DFT results

alpha-quartz SiO2 (P3221), As on Si's site next to C on Si's site, charge 0, spin 1/2, about C1 symmetry, nucleus: O with 1 C at 1.39 Å and 1 Si at 1.66 Å, 3.94 Å from the atom with the most spin by HSE06 (remark: this charge is never the stable one) -> smallest-magnitude principal value of the ¹⁷O hyperfine tensor 2.62 MHz, principal component of A(¹⁷O) with the second-largest magnitude 2.73 MHz, ¹⁷O principal hyperfine coupling constant (largest in magnitude) -16.8 MHz, core-polarization contribution to the ¹⁷O isotropic hyperfine coupling constant 5.31 MHz
1:1 complex formation in water (Si(OH)<sub>4</sub> + C<sub>3</sub>H<sub>4</sub>O<sub>4</sub> ⇄ Si(C<sub>3</sub>H<sub>3</sub>O<sub>4</sub>)(OH)<sub>3</sub>(H<sub>2</sub>O)), ligand, in any protonation state: malonate by r²SCAN-D4/SMD//B3LYP-D4 with 12 explicit outer waters (remark: not checked against measurements, and ωB97M-V/SMD's mean absolute error on binding constants is 1.8 log units) -> log K at 25 °C -7.1